DFT results

Crystal & Case & Functional & Remark & Result \\
\hline
zinc blende ZnO with Na on 16.7% of the cation sites and Al on 16.7% of the cation sites & stress-free, one quasi-random Zn32Na8Al8O48 cell & PBEsol & the same calculation in HSE06 missed its lab check & calculated band gap (counting any defect levels) 0.93 eV \\
low-density a-InGaZnO4 (ρ = 4.75 g/cm³) & Zn atom (bonded to 4 O; 3.23 Å from the defect) at an O vacancy holding one H (charge +1; as H on metal; the missing O was bonded to 2 In and 1 Ga; nearest metals Ga at 1.8 Å, In at 2.3 Å, In at 2.4 Å, Ga at 3.3 Å and Zn at 3.4 Å) & r²SCAN & such values missed their lab check; a learned potential made the glass & C_Q (e²qQ/h) of ⁶⁷Zn 21.4 MHz; quadrupolar asymmetry parameter ηQ 0.60 \\
the reaction H2* + F* → HF* + H* on Al/Ir-terminated IrAl(110) & - & harmonic transition-state theory on optB88-vdW//rev-vdW-DF2 & the same calculation in rev-vdW-DF2 missed its lab check on barriers; only an estimate, as no saddle converged & log10 of the forward reaction rate per site in s⁻¹ at unit coverages and 200 °C 8.3; log10 of the forward reaction rate per site in s⁻¹ at unit coverages and 300 °C 8.7; log10 of the forward reaction rate per site in s⁻¹ at unit coverages and 400 °C 8.9; log10 of the site-normalized backward rate constant in s⁻¹ at unit coverages, 300 °C 11.3 \\
an isolated pair of neutral N and Se atoms & lowest electronic state found, relative to the separate atoms & scalar-relativistic LDA & not checked against measurements & pair potential V(r) at r = 0.9 Å 59.63 eV; pair potential V(r) at r = 1 Å 32.09 eV; pair potential V(r) at r = 1.1 Å 15.31 eV; pair potential V(r) at r = 1.2 Å 5.389 eV; pair potential V(r) at r = 1.3 Å -0.278 eV; pair potential V(r) at r = 1.4 Å -3.336 eV \\
amorphous In-Ga-Zn oxide (In:Ga:Zn = 2:3:1) & O atom (neighbours Ga at 1.95 Å (which has 5 O), Zn at 1.99 Å (4 O), In at 2.13 Å (6 O); 3.48 Å from the defect) at an O vacancy (charge 0; the missing O was bonded to 1 In and 2 Ga; nearest metals In at 1.4 Å, Ga at 2.0 Å, Ga at 2.5 Å, Zn at 3.5 Å and Ga at 3.5 Å) & HSE06 ΔSCF on r2SCAN geometries & not checked against measurements; a learned potential made the glass & core-electron binding energy shift ΔCEBE of O 1s from the O mean in the defect-free film -0.18 eV \\
gaseous HfCl2(StBu) & name: (tert-butanethiolato)dichlorohafnium & ωB97M-V//ωB97X-D3(BJ) & not checked against measurements; a ground state's spin is unsure; spin-contaminated & adiabatic electron affinity 1.10 eV \\
V_O defect in the interface region of SiO2 on GaN(1-100) & layer: amorphous SiO2, distance from interface 2: 5.4 Å, bonded atoms: 2 Si & r²SCAN & one site in one model; the same calculation in HSE06 missed its lab check & +2/0 trap level above the GaN valence band edge 0.11 eV \\
loss of OH from AlO(OH) to give AlO in the gas phase & - & PBE0-D3(BJ)//ωB97X-D3(BJ) & not checked against measurements & bond dissociation energy at 0 K 4.57 eV \\
amorphous In-Ga-Zn-O (In:Ga:Zn = 2:1:1) & Zn atom (bonded to 4 O; to 5 O without the defect; 3.87 Å from the defect) at an O vacancy (charge 0; the missing O was bonded to 1 In, 1 Ga and 1 Zn; nearest metals Zn at 1.5 Å, Ga at 1.7 Å, In at 2.1 Å, Ga at 2.9 Å and Zn at 3.5 Å) & HSE06 on r2SCAN geometries & such values missed their lab check; a learned potential made the glass & C_Q (e²qQ/h) of ⁶⁷Zn -23.7 MHz \\
gas-phase dissociation OEt⁺ (rearranged) → MeCHO⁺ + H & parent molecule: ethoxyl radical & ωB97M-V//ωB97X-D3(BJ) & not checked against measurements & fragmentation energy at 0 K 4.51 eV \\
gaseous ScEtCl2 & name: dichloro(ethyl)scandium & ωB97X-D3(BJ) & - & central atom–ligand distance d(Sc–C) 2.113 Å; central atom–ligand distance d(Sc–Cl) 2.304 Å; C–Sc–Cl angle 115 degrees; ∠Cl–Sc–Cl 130 degrees \\
an isolated pair of neutral P and Fe atoms & lowest electronic state found, relative to the separate atoms & scalar-relativistic ωB97M-V & not checked against measurements & pair potential V(r) at r = 1.1 Å 35.24 eV; pair potential V(r) at r = 1.2 Å 21.92 eV; pair potential V(r) at r = 1.3 Å 13.03 eV; pair potential V(r) at r = 1.4 Å 7.279 eV; pair potential V(r) at r = 1.5 Å 3.627 eV; pair potential V(r) at r = 1.6 Å 1.366 eV \\